Simulation summary

We ran PBEsol on HSE06 geometries on a complex of a Ti atom occupying a Hf lattice site and a Zr atom occupying a Hf lattice site in orthorhombic HfO2 (Pca21) (charge -1, spin 1/2, about C1 symmetry, nucleus: O with 2 Hf at 2.01 to 2.10 Å and 1 Ti at 2.11 Å, 2.11 Å from the atom with the most spin) (remark: the electron may be partly the host's own) and found that its isotropic part of the ¹⁷O hyperfine tensor is 3.92 MHz, its electron–nuclear dipolar coupling constant T for ¹⁷O (A∥ = A_iso + 2T) is -1.23 MHz, its ¹⁷O nuclear quadrupole coupling e²Qq/h is 1.55 MHz and its Voronoi atomic spin population ρ is 0.011 electrons.